gas-phase dissociative electron attachment e⁻ + GaMeI2 → GaI2 + CH3⁻
functional: PBE0-D3(BJ)//ωB97X-D3(BJ)
remark: not checked against measurements
thermochemical reaction threshold ΔE(0 K): 2.95 eV

the reaction 4 RuAl(s) + RuH2(PF3)4(g) → 4 AlF3(s) + Ru2P(s) + 3 RuP(s) + H2(g)
functional: RPBE//rev-vdW-DF2
remark: this method missed its lab check, putting depositions too far uphill
reaction energy without zero-point or thermal corrections: -14.56 eV
free energy change of the reaction at 200 °C, 1 bar of each gas: -13.59 eV
free energy change of the reaction at 300 °C, 1 bar of each gas: -13.39 eV
free energy change of the reaction at 400 °C, 1 bar of each gas: -13.18 eV

gaseous NbCl5(OH2)⁺, doublet, cation of: aquapentachloroniobium
functional: ωB97X-D3(BJ)
shortest Nb–Cl bond length (central atom to ligand): 2.196 Å
maximum Nb–Cl distance (central atom to ligand): 2.450 Å
Nb–O separation: 2.288 Å
smallest angle subtended at niobium by two bonded chlorine atoms: 63 degrees
widest Cl–Nb–Cl angle: 154 degrees
smallest angle subtended at niobium by its chlorine and oxygen neighbours: 78 degrees

NiAl(110) (clean surface), O atom (in C5O5W; bonded to C, and to Al of the surface) of reacted W(CO)6 (split into C5O5W (on Al and Ni) and CO (on Ni)), surface concentration Γ = 1.08 nm⁻²
functional: RPBE ΔSCF on r2SCAN+rVV10 geometries
remark: its lab check passed, but had no case like this; other products may be lower
BE(O 1s) relative to the Fermi edge with single-line experimental calibration: 531.75 eV

one Ti atom on free-standing monolayer 1T-TiS2 with two S vacancies, one in each face and as close as they can be
functional: HSE06+rVV10 on r2SCAN+rVV10 geometries
remark: the same calculation in r2SCAN+rVV10 missed its lab check; includes a lasting relaxation of the sheet; the empty opening is metastable
binding strength at the deepest site, measured from the isolated atom (positive if bound): 5.03 eV
transition-state energy relative to the isolated atom, for passage through the sheet: -4.04 eV
lowest-energy-site energy with respect to an adatom on the pristine monolayer: -0.20 eV
relative energy of the pass-through transition state (zero: adatom on pristine sheet): 0.79 eV

gas-phase dissociative ionization e⁻ + MoMeCl → MoCl + CH3⁺ + 2 e⁻
functional: PBE0-D3(BJ)//ωB97X-D3(BJ)
remark: not checked against measurements
thermochemical reaction threshold ΔE(0 K): 12.29 eV

zinc-blende GaP, point defect Vac_P, Q = 0, S = 1/2, point group ~Cs
functional: DD-PBE0 on HSE06 geometries
remark: this charge is never the stable one
summed spin population Σρ(Ga): 0.63 electrons
summed spin population Σρ(P): 0.37 electrons

O2 on the silicon-terminated IrSi(011) surface, Miller index referred to axes b < a < c
functional: detailed balance with unit sticking on RPBE//rev-vdW-DF2
remark: the same calculation in rev-vdW-DF2 missed its lab check on binding energies; some starts fell apart, so it may be short-lived
log10 of the desorption rate constant in s⁻¹ at 200 °C: -0.7
log10 of the desorption rate constant in s⁻¹ at 300 °C: 2.2
log10 of the desorption rate constant in s⁻¹ at 400 °C: 4.3